crystal & symmetry & functional & ΔH$_{f}$ [eV/atom] \\
\hline
AcP & P6$_{3}$/mmc & r2SCAN meta-GGA & -1.54 \\
BaHfN$_{2}$ & P2$_{1}$/c & r²SCAN+rVV10 & -1.51 \\
SnICl & Pca2$_{1}$ & r²SCAN+rVV10 & -0.86 \\
PbGe$_{8}$Si$_{7}$S$_{32}$ & P$\bar{4}$ & r²SCANh & -0.54 \\
ZnMn$_{2}$O$_{3}$ & C2/m & r2SCAN meta-GGA & -1.75 \\
ZnSnAsP & I2$_{1}$2$_{1}$2$_{1}$ & r²SCAN+rVV10 & -0.25 \\
CsBe$_{8}$Hf$_{8}$Te$_{8}$ & P2/m & r²SCAN+rVV10 & -0.67 \\
Ca$_{5}$Y$_{2}$O$_{7}$ & I4/mmm & HSE06 hybrid DFT & -2.95 \\
Zr10Pb3B16 & P3m1 & r2SCAN meta-GGA & -0.90 \\
NiTi2Te4 & P21/m & r2SCAN meta-GGA & -0.64 \\
Co$_{2}$Ni$_{3}$Pt$_{9}$ & P2/m & r2SCAN meta-GGA & -0.11 \\
Al$_{4}$Si$_{3}$O$_{12}$ & Cmcm & r²SCANh & -3.11 \\
Nb2WMoO11 & P21/m & r²SCAN+rVV10 & -2.50 \\
HgCdTe$_{2}$ & R3m & r²SCAN+rVV10 & -0.34 \\
Mn$_{3}$VON$_{3}$ & R3m & r2SCAN meta-GGA & -1.08 \\
NaNpO3 & Pnma & r2SCAN meta-GGA & -2.94 \\